Compound & Symmetry & Method & Result \\
\hline
monoclinic FeSrGe$_2$ & P2$_1$/m & DFT (r2SCAN) & minimum Fe–Ge interatomic distance 2.44 Å; minimum Sr–Ge interatomic distance 3.26 Å \\
monoclinic MnSr$_2$BaBr$_8$ & P2/m & r2SCAN+U+rVV10 & minimum Mn–Br interatomic distance 2.70 Å; minimum Sr–Br interatomic distance 3.03 Å; minimum Ba–Br interatomic distance 3.15 Å \\